Compound & Space group & System & Theory & Result \\
\hline
Ga$_{6}$AlAs$_{5}$Sb$_{2}$ & No. 119 & neutral arsenic vacancy defect (VAs) (site 3 of 3), 28-atom cell & PBEsol & calculated energy gap between occupied and unoccupied states 0.000 eV \\
ordered Sn$_{0.375}$Ge$_{0.4375}$Si$_{0.1875}$ & No. 6 & - & HSE06 & calculated energy gap between occupied and unoccupied states 0.000 eV \\
HgZn3STe3 & P3m1 & neutral Hg-on-S antisite, 32-atom cell & TM & calculated energy gap between occupied and unoccupied states 0.000 eV \\
Sr$_{3}$Lu$_{4}$O$_{9}$ & No. 146 & erbium substitutional on lutetium (ErLu) (site 1 of 4), 1 in 8 & DD-PBE0 & calculated energy gap between occupied and unoccupied states 5.908 eV; net μ$_{spin}$ per cell 3 Bohr magnetons; highest spin magnetic moment among all atomic sites 2.958 Bohr magnetons \\